DFT results

α-quartz O₂Si, P-N pair (PSi–NO), charge -1, spin 1/2, about C1 symmetry, nucleus: O with 1 Si at 1.61 Å and 1 P at 1.65 Å, 1.65 Å from the atom with the most spin; HSE06 (remark: this charge is never the stable one); isotropic ¹⁷O hyperfine constant A_iso -47.0 MHz; ¹⁷O axial hyperfine parameter b with A∥ = a + 2b -2.10 MHz; ¹⁷O NQCC -7.44 MHz; η_Q 0.34; net unpaired spin inside the atomic Voronoi polyhedron 0.018 electrons; s contribution to the site's PAW-sphere spin magnetisation 0.005 electrons
m-HfO₂, interstitial Fe (Feᵢ), charge +3, spin 3/2, about Ci symmetry, nucleus: O with 1 Fe at 1.84 Å and 3 Hf at 2.17 to 2.23 Å, 1.84 Å from the atom with the most spin, mean of 2 alike; HSE06; isotropic ¹⁷O hyperfine constant A_iso -1.86 MHz; ¹⁷O axial hyperfine parameter b with A∥ = a + 2b 2.69 MHz; ¹⁷O NQCC -4.06 MHz; η_Q 0.23; net unpaired spin inside the atomic Voronoi polyhedron 0.004 electrons; local p-channel spin population (PAW-sphere projection) -0.003 electrons
sapphire (Al₂O₃), As-on-Al substitution (AsAl), charge +1, spin 1/2, about C3 symmetry, nucleus: O with 4 Al at 1.86 to 1.98 Å, 4.17 Å from the atom with the most spin, mean of 3 alike; HSE06 (remark: this charge is never the stable one); isotropic ¹⁷O hyperfine constant A_iso -4.44 MHz; ¹⁷O axial hyperfine parameter b with A∥ = a + 2b -1.08 MHz; ¹⁷O NQCC 2.25 MHz; η_Q 0.62; net unpaired spin inside the atomic Voronoi polyhedron 0.006 electrons; s contribution to the site's PAW-sphere spin magnetisation 0.001 electrons